Calculated properties

We ran DD-PBE0 on HSE06 geometries on interstitial C in monoclinic HfO2 (P21/c) (charge -1, spin 1/2, about C1 symmetry, nucleus: O with 3 Hf at 2.03 to 2.15 Å, 2.65 Å from the atom with the most spin) (remark: this charge is never the stable one) and found that its isotropic ¹⁷O hyperfine constant A_iso is -14.1 MHz, its anisotropic ¹⁷O hyperfine coupling constant b (A∥ = a + 2b) is -5.95 MHz, its ¹⁷O CQ is 1.06 MHz and its spin-up minus spin-down electron count in the atom's Voronoi cell is 0.038 electrons.
When the vacancy-hafnium pair (V_O–Hf_Si) in alpha-quartz SiO2 (P3221, trigonal) (charge -1, spin 1/2, about C1 symmetry, nucleus: O with 2 Si at 1.61 to 1.62 Å, 3.5 Å from the atom with the most spin) is calculated with DD-PBE0 on HSE06 geometries (remark: a lower, rearranged state exists), the isotropic ¹⁷O hyperfine constant A_iso is -15.1 MHz, the anisotropic ¹⁷O hyperfine coupling constant b (A∥ = a + 2b) is -1.09 MHz, the ¹⁷O CQ is -5.47 MHz and the spin-up minus spin-down electron count in the atom's Voronoi cell is 0.035 electrons.
We ran PBEsol on HSE06 geometries on Al on Ga's site next to Zn on Ga's site in InGaZnO4 (P2/m) (Ga and Zn ordered in rows, charge 0, spin 1/2, about Cs symmetry, nucleus: O with 1 Al at 1.93 Å and 3 Zn at 1.99 to 2.00 Å, 2.51 Å from the atom with the most spin) and found that its isotropic ¹⁷O hyperfine constant A_iso is -6.71 MHz, its anisotropic ¹⁷O hyperfine coupling constant b (A∥ = a + 2b) is -16.9 MHz, its ¹⁷O CQ is -2.68 MHz and its spin-up minus spin-down electron count in the atom's Voronoi cell is 0.103 electrons.
When In on Al's site in alpha-Al2O3 (R-3c) (charge +1, spin 1/2, about C1 symmetry, nucleus: O with 3 Al at 1.88 to 1.97 Å and 1 In at 2.16 Å, 2.71 Å from the atom with the most spin) is calculated with HSE06, the isotropic ¹⁷O hyperfine constant A_iso is -1.34 MHz, the anisotropic ¹⁷O hyperfine coupling constant b (A∥ = a + 2b) is -4.08 MHz, the ¹⁷O CQ is 2.77 MHz, the asymmetry parameter of the electric-field-gradient (EFG) tensor is 0.31, the spin-up minus spin-down electron count in the atom's Voronoi cell is 0.021 electrons and the site-projected net spin of p character (PAW sphere) is 0.020 electrons.
We ran HSE06 on interstitial H next to interstitial H in HfZrO4 (Pc) (polar orthorhombic phase, Hf and Zr in alternate (001) planes, charge -1, spin 1/2, about C1 symmetry, nucleus: O with 1 H at 2.02 Å, 2 Hf at 2.06 to 2.07 Å and 1 Zr at 2.25 Å, 2.25 Å from the atom with the most spin) (remark: this charge is never the stable one) and found that its isotropic ¹⁷O hyperfine constant A_iso is -15.8 MHz, its anisotropic ¹⁷O hyperfine coupling constant b (A∥ = a + 2b) is -3.23 MHz, its ¹⁷O CQ is 1.45 MHz, its asymmetry parameter of the electric-field-gradient (EFG) tensor is 0.57, its spin-up minus spin-down electron count in the atom's Voronoi cell is 0.021 electrons and its local s-channel spin population (PAW-sphere projection) is 0.002 electrons.
We ran r2SCAN on HSE06 geometries on the vacancy-copper pair (V_Zn–Cu_Zn) in B4 ZnO (charge -2, spin 1/2, about Cs symmetry, nucleus: O with 1 Cu at 1.92 Å and 3 Zn at 1.94 to 1.98 Å, 1.92 Å from the atom with the most spin) (remark: in a test radical the isotropic part was over 25% off the all-electron value) and found that its isotropic ¹⁷O hyperfine constant A_iso is -14.3 MHz and its anisotropic ¹⁷O hyperfine coupling constant b (A∥ = a + 2b) is -9.16 MHz.
We ran HSE06 on zinc incorporated on the indium sublattice in cubic In2O3 (charge +1, spin 1, on the In site with 6 O at a mean 2.19 Å, about C2 symmetry, nucleus: O with 4 In at 2.14 to 2.29 Å, 2.66 Å from the atom with the most spin, mean of 2 alike) (remark: a lower, rearranged state exists) and found that its isotropic ¹⁷O hyperfine constant A_iso is -6.65 MHz, its anisotropic ¹⁷O hyperfine coupling constant b (A∥ = a + 2b) is -8.45 MHz, its ¹⁷O CQ is -1.40 MHz, its asymmetry parameter of the electric-field-gradient (EFG) tensor is 0.31, its spin-up minus spin-down electron count in the atom's Voronoi cell is 0.095 electrons and its local s-channel spin population (PAW-sphere projection) is 0.002 electrons.
We ran HSE06 on a zirconium-site vacancy in tetragonal ZrSiO4 (I41/amd, tetragonal) (charge +1, spin 1/2, about C1 symmetry, nucleus: O with 1 Si at 1.70 Å and 1 Zr at 2.38 Å, with the most spin) (remark: the state is in doubt) and found that its isotropic ¹⁷O hyperfine constant A_iso is -40.6 MHz, its anisotropic ¹⁷O hyperfine coupling constant b (A∥ = a + 2b) is -131 MHz, its ¹⁷O CQ is -14.9 MHz, its asymmetry parameter of the electric-field-gradient (EFG) tensor is 0.34, its spin-up minus spin-down electron count in the atom's Voronoi cell is 0.891 electrons and its local s-channel spin population (PAW-sphere projection) is 0.012 electrons.
When nitrogen in an interstitial position in m-ZrO2 (charge +2, spin 1/2, about C1 symmetry, nucleus: O with 1 N at 1.36 Å and 3 Zr at 2.26 to 2.44 Å, 1.36 Å from the atom with the most spin) is calculated with DD-PBE0 on HSE06 geometries, the isotropic ¹⁷O hyperfine constant A_iso is -13.3 MHz, the anisotropic ¹⁷O hyperfine coupling constant b (A∥ = a + 2b) is -22.7 MHz, the ¹⁷O CQ is -11.8 MHz and the spin-up minus spin-down electron count in the atom's Voronoi cell is 0.119 electrons.